Compound & Space group & Case & Functional & Remark & RPBE energy barrier for dissociative chemisorption of H$_2$(g) [eV] \\
\hline
cubic MoNi$_{20}$Zn$_2$B$_6$ & Fm$\bar{3}$m, no. 225 & (111) surface & RPBE & on (111), with the saddle 0.15 eV below the gas & 0.00 \\